GFN1-xTB (tight binding) gives AlB6N4P3 (R3m) (+3% (0001) biaxial strain, out-of-plane dimension fixed) a D(E) averaged from about 0.4 eV below to about 0.4 eV above EF of 0.022 states/eV per atom, an E_strained − E_unstrained of 24.64 meV per atom and an avg. in-plane stress (+ = tension) of 13.28 GPa. BEEF-vdW gives NiPdAu2Sn8 (I4/mmm) a D(E) averaged from about 0.4 eV below to about 0.4 eV above EF of 0.502 states/eV per atom. rVV10 gives TaNbTiSnS8 (P-1) a D(E) averaged from about 0.4 eV below to about 0.4 eV above EF of 0.421 states/eV per atom, an arithmetic mean of the Voigt and Reuss shear moduli of 24.91 GPa, an E_VRH of 61.07 GPa, a highest Gamma-point phonon wavenumber of the calculated cell of 334.2 cm⁻¹ and a ν_VRH of 0.226. vdW-DF2 gives Ga3N2As (Imm2) a D(E) averaged from about 0.4 eV below to about 0.4 eV above EF of 0.047 states/eV per atom. DFT (LDA) predicts that YGe (P21/m) has a D(E) averaged from about 0.4 eV below to about 0.4 eV above EF of 0.527 states/eV per atom. DFT (LDA) gives Hf2Si (I4/mcm) (remark: doubtful) a D(E) averaged from about 0.4 eV below to about 0.4 eV above EF of 0.458 states/eV per atom. SG4 predicts that AgPS (Pnma) (ε_biax = +1.2% in the (001) plane) has a D(E) averaged from about 0.4 eV below to about 0.4 eV above EF of 0.077 states/eV per atom, an E_strained − E_unstrained of 1.409 meV per atom and an avg. in-plane stress (+ = tension) of 0.960 GPa. DFT-PBEsol predicts that MoAlSb (I4mm) has a D(E) averaged from about 0.4 eV below to about 0.4 eV above EF of 0.175 states/eV per atom. PBEsol+SOC predicts that RhCo4 (I4/m) has a D(E) averaged from about 0.4 eV below to about 0.4 eV above EF of 1.318 states/eV per atom, a maximum local spin moment of 1.730 μB and a magnitude of the largest atomic orbital magnetic moment of 0.080 μB. DFT-PBEsol gives ScCoIr2B2 (Cccm) (+2% biaxial strain in the (010) plane) a D(E) averaged from about 0.4 eV below to about 0.4 eV above EF of 0.474 states/eV per atom, an E_strained − E_unstrained of 13.58 meV per atom and an avg. in-plane stress (+ = tension) of 8.880 GPa. DFT-PBEsol gives rock salt VN (Fm-3m) a D(E) averaged from about 0.4 eV below to about 0.4 eV above EF of 0.830 states/eV per atom and a highest Gamma-point phonon wavenumber of the calculated cell of 532.1 cm⁻¹. DFT-PBEsol predicts that Au5InF8 (I-4) (in the Ag5InF8 lattice) has a D(E) averaged from about 0.4 eV below to about 0.4 eV above EF of 0.414 states/eV per atom. SCAN+rVV10 predicts that Ba2Y2LiAg3 (I4mm) (remark: doubtful: the cell isn't fully relaxed) has a D(E) averaged from about 0.4 eV below to about 0.4 eV above EF of 0.809 states/eV per atom. DFT-PBEsol predicts that rock-salt InN (Fm-3m) has a D(E) averaged from about 0.4 eV below to about 0.4 eV above EF of 0.144 states/eV per atom and a highest Gamma-point phonon wavenumber of the calculated cell of 476.4 cm⁻¹. optB86b-vdW gives Y4ZrNbZn6 (C2/m) a D(E) averaged from about 0.4 eV below to about 0.4 eV above EF of 0.885 states/eV per atom. DFT (LDA) gives Cu2AuAsSe4 (I-42m) a D(E) averaged from about 0.4 eV below to about 0.4 eV above EF of 0.419 states/eV per atom. OFR2 gives TaIr5 (P2/m) a D(E) averaged from about 0.4 eV below to about 0.4 eV above EF of 0.676 states/eV per atom. DFT-PBEsol predicts that Hf3Nb5Ru4 (I4/mmm) has a D(E) averaged from about 0.4 eV below to about 0.4 eV above EF of 0.825 states/eV per atom, a highest Gamma-point phonon wavenumber of the calculated cell of 222.1 cm⁻¹ and a mixing energy relative to Hf2Ru and Nb2Ru in the P4/mmm structure of 39.34 meV per atom. rSCAN gives Zr2BiAsSe2 (Cm) a D(E) averaged from about 0.4 eV below to about 0.4 eV above EF of 0.198 states/eV per atom. r2SCAN+SOC gives Ta2NbMo3 (P4/mmm) a D(E) averaged from about 0.4 eV below to about 0.4 eV above EF of 0.716 states/eV per atom. DFT-HSE06 gives Zr3O2S (P63/mmc) (in the Zr3C2S lattice) a D(E) averaged from about 0.4 eV below to about 0.4 eV above EF of 0.461 states/eV per atom. MS-B86bl gives Pt2InF8 (C2/m) (ε_biax = +1% in the (010) plane) a D(E) averaged from about 0.4 eV below to about 0.4 eV above EF of 0.232 states/eV per atom. rSCAN predicts that Ti3TeSe (Cmcm) has a D(E) averaged from about 0.4 eV below to about 0.4 eV above EF of 0.664 states/eV per atom. mBEEF predicts that Ta2C (P-31m) has a D(E) averaged from about 0.4 eV below to about 0.4 eV above EF of 0.363 states/eV per atom. HSEsol gives Cu2ZrTe3 (C2/m) (pressurized to 8 GPa) a D(E) averaged from about 0.4 eV below to about 0.4 eV above EF of 0.070 states/eV per atom. WC gives CrNi4 (I4/m) a D(E) averaged from about 0.4 eV below to about 0.4 eV above EF of 1.350 states/eV per atom. DFT-HSE06 gives Ca2IrRhN2 (Pmmm) a D(E) averaged from about 0.4 eV below to about 0.4 eV above EF of 0.271 states/eV per atom. DFT-PBEsol predicts that RuIr3Ga4 (Im-3m) has a D(E) averaged from about 0.4 eV below to about 0.4 eV above EF of 0.204 states/eV per atom, an arithmetic mean of the Voigt and Reuss shear moduli of 96.84 GPa, an E_VRH of 256.7 GPa, a highest Gamma-point phonon wavenumber of the calculated cell of 250.2 cm⁻¹, a mixing energy relative to IrGa and RuGa in the Pm-3m structure of -58.12 meV per atom and a ν_VRH of 0.325. DFT-HSE06 predicts that Ir5Co (P4/mmm) has a D(E) averaged from about 0.4 eV below to about 0.4 eV above EF of 0.637 states/eV per atom, an electron spin polarization in an energy window around EF of 4.44 % and a maximum local spin moment of 2.372 μB. vdW-DF-cx predicts that Ir3Ge (I4/mcm) has a D(E) averaged from about 0.4 eV below to about 0.4 eV above EF of 0.646 states/eV per atom. DFT-r2SCAN predicts that AgPd2Sn (P4/mmm) has a D(E) averaged from about 0.4 eV below to about 0.4 eV above EF of 0.420 states/eV per atom. r2SCAN+SOC predicts that ZrSc7As4 (I-42m) has a D(E) averaged from about 0.4 eV below to about 0.4 eV above EF of 0.710 states/eV per atom.